Simulation summary

The reaction Zr-O + H2O → Zr-OH + H-O of one molecule with one Zr-O bond in Zr2Al2O7 in non-crystalline form (at the saddle point of the reaction at a single typical 2.06 Å bond, target Zr 8-fold coordinated by O, leaving O 3-fold by Zr at 111° and 121° to the bond) was studied in r²SCAN+rVV10 (remark: a learned potential made the glass; other bonds change too; the highest of 2 saddles; the attacked bond doesn't fully break; a higher saddle may lie on the way), where its interatomic distance from the attacked Zr center to the leaving-group O equals 2.12 Å, its Zr(attacked)–O(molecule) distance equals 2.28 Å, its interatomic distance between the reacting molecule's O and the migrating H equals 1.99 Å and its r(leaving O···transferred H) equals 0.97 Å.